Computed values

compound & symmetry & functional & result \\
\hline
C$_{10}$H$_{12}$Br$_{2}$O$_{2}$ & P-1 & r2SCAN+rVV10 & m$_{h}$* (5° from b*) 1.8 m0; effective mass of holes at 4° to the a-axis 4.0 m0; hole eff. mass (2° from ab-plane normal) 36 m0 \\
FeP$_{2}$O$_{7}$ & P-1 & r2SCAN+U & effective mass of holes at 2° to the a-axis 2.8 m0; hole eff. mass (3° from ab-plane normal) 7.9 m0 \\
Sr2AgBiO6 & P21/c & r2SCAN meta-GGA & hole effective mass along the b axis 3.4 m0; effective mass of holes at 10° to the a-axis 4.2 m0; hole eff. mass (10° from ab-plane normal) 12 m0 \\
RbAlSe$_{2}$ & Fddd & r2SCAN+rVV10 & hole effective mass along the a axis 0.95 m0; hole effective mass along the b axis 0.98 m0; m$_{h}$* (∥ c) 8.8 m0 \\
Rb$_{2}$NiTiS$_{4}$ & P-1 & r2SCAN+rVV10 & effective hole mass along a direction tilted 12° from the normal to the b–c plane 13 m0; hole mass m$_{h}$ at 4° off the b-axis 23 m0 \\
C$_{11}$H$_{12}$O$_{5}$S & P-1 & r2SCAN+rVV10 & effective mass of holes at 14° to the a-axis 17 m0 \\
K$_{4}$RhO$_{4}$ & C2/m & r2SCAN meta-GGA & hole effective mass along the a axis 15 m0; hole effective mass along the b axis 23 m0 \\
C$_{12}$H$_{22}$Se$_{2}$Si$_{2}$ & P-1 & r2SCAN+rVV10 & m$_{h}$ at 7° to [001] 3.1 m0; effective hole mass along a direction tilted 7° from the normal to the b–c plane 6.4 m0 \\